rubidium potassium copper oxide (RbKCu$_2$O$_2$) in #38 was studied in HSE06, where its density equals 3.376 g/cm³, its mean distance to the nearest neighbour equals 2.137 Å, its mean distance from K to its 2 nearest neighbours equals 2.770 Å and its mean distance from Rb to its 2 nearest neighbours equals 2.774 Å.

intermetallic Ti$_4$NiPd in #65 was studied in r2SCAN, where its density equals 6.477 g/cm³, its mean distance to the nearest neighbour equals 2.673 Å, its lattice constant a equals 4.317 Å, its lattice constant b equals 9.822 Å, its lattice constant c equals 4.312 Å and its mean distance from the Ni site to its 12 nearest neighbours equals 2.800 Å.